Calculated properties

Compound, System, Method, Remark, Sulfur-33 hyperfine interaction principal value closest to zero [MHz], ³³S HFC tensor principal component (intermediate in magnitude) [MHz], ³³S principal hyperfine coupling constant of largest magnitude [MHz]
monoclinic Ga2O3, "nearest-neighbor S_O–Zn_Ga pair, charge 0, spin 1/2, on the Ga site with 4 O at a mean 1.84 Å and the O site with 3 Ga at a mean 1.91 Å, about Cs symmetry, nucleus: S with 1 Zn at 2.31 Å and 2 Ga at 2.31 to 2.32 Å, part of the defect and with the most spin", DFT-HSE06, this charge is never the stable one; the isotropic part lacks core polarization, -53.4, -54.3, 167